compound  symmetry  functional  result
ZnCr2Te4  Fd-3m  HSE06 hybrid DFT  calculated smallest valence-to-conduction band separation at the same k-point 0.47 eV
monoclinic W2P3  No. 12  r2SCAN meta-GGA  R at λ = 450 nm 41 %; R at λ = 550 nm 44 %; R at λ = 633 nm 45 %; R at λ = 650 nm 46 %
tetragonal HfPd6Sb  No. 123  r2SCAN meta-GGA  hafnium 5d density of states at the Fermi energy per eV per hafnium atom 0.43; palladium 4d density of states at the Fermi energy per eV per palladium atom 0.32; antimony 5s density of states at the Fermi energy per eV per antimony atom 0.024; antimony 5p density of states at the Fermi energy per eV per antimony atom 1.01
hexagonal Ti2GaN  No. 194  r2SCAN meta-GGA  position of the reflectivity dip 650 nm; reflectance at the dip minimum 51 %
monoclinic K3Ac2BiSe6  No. 12  r2SCAN meta-GGA  r2SCAN-calculated gap in the absence of spin-orbit effects 3.17 eV
La6PtS5  C2/m  r2SCAN+rVV10  DOS at the Fermi level 0.42 per eV per atom
rhombohedral NaTlBa2Br6  No. 146  HSE06 hybrid DFT  calculated smallest valence-to-conduction band separation at the same k-point 4.90 eV; calculated band gap with SOC 4.66 eV; calculated SOC-corrected minimum direct gap 4.66 eV
monoclinic Sr2YMoO6  No. 12  r2SCAN+U  number of 4d electrons per yttrium atom in filled states 1.3; normalized first moment of the occupied Y 4d projected density of states about the VBM -3.89 eV; number of 4d electrons per molybdenum atom in filled states 3.5; normalized first moment of the occupied Mo 4d projected density of states about the VBM -4.85 eV; number of 2p electrons per oxygen atom in filled states 5.0; normalized first moment of the occupied O 2p projected density of states about the VBM -3.35 eV
triclinic C24H24N4O4Si  No. 2  r2SCAN+rVV10  average partial charge on nitrogen by Bader partitioning -1.59 e; average partial charge on hydrogen by Bader partitioning 0.06 e; average partial charge on silicon by Bader partitioning 3.30 e; average partial charge on carbon by Bader partitioning 0.29 e; average partial charge on oxygen by Bader partitioning -1.31 e
hexagonal Nb2GaN  No. 194  r2SCAN meta-GGA  ρλ figure of merit along the worst transport axis 29.7 ×10⁻¹⁶ Ω m²
Sc2MgRu  P4/mmm  r2SCAN meta-GGA  position of the reflectivity dip 390 nm; reflectance at the dip minimum 42 %
monoclinic In3PaBr7  No. 8  r2SCAN+rVV10  electron mass 2° off the a-axis 14 m₀; effective electron mass in the b direction 30 m₀; electron effective mass along a direction 2° from the reciprocal axis c* 35 m₀
triclinic RbNa2AgF8  No. 2  r2SCAN meta-GGA  cell volume per atom 15.4 Å³/atom
Co2O(PO4)  C2/c  r2SCAN+U shifted to the HSE06 gap  long-wavelength index of refraction 2.11; electronic dielectric constant 4.44; refractive index n (λ = 589 nm) 2.45; double refraction at long wavelengths 0.350; Δn(589 nm) 0.733; photon energy at which the direct absorption coefficient reaches 1 μm⁻¹ 2.33 eV
monoclinic AgAu8Ge2  No. 12  r2SCAN meta-GGA  silver 4d density of states at the Fermi energy per eV per silver atom 0.045; gold 5d density of states at the Fermi energy per eV per gold atom 0.095; germanium 4s density of states at the Fermi energy per eV per germanium atom 0.070; germanium 4p density of states at the Fermi energy per eV per germanium atom 0.50
monoclinic LiSr2RuO6  No. 14  r2SCAN meta-GGA  DOS at the Fermi level 0.38 per eV per atom